DFT results

Q: What does r²SCAN give for Ga5FeSc (P4/mmm)?
A: The modulus of rigidity is 55 GPa and the Young's modulus of elasticity is 137 GPa.

Task: estimate the an optimally tuned hybrid with spin-orbit coupling result for Ca7PbSe6S2 (P4/mmm).
Answer: computed bandgap energy 1.95 eV